Crystal, Symmetry, System, Functional, Remark, Electronic density of states near the Fermi level (within about 0.4 eV) [states/eV per atom]
A15 Nb3Ga, "Pm-3n, no. 223", -, LAK, -, 1.133
HfTiSe2Te2, "P3m1, no. 156", -, r2SCAN+D3(BJ), doubtful, 0.242
NiPtAg2Cu4, "P4/mmm, no. 123", 2/2 SL, DFT-PBEsol, -, 0.419
Ru2NiPtGeSi3, "Pm, no. 6", 2/2 SL, revPBE, -, 0.292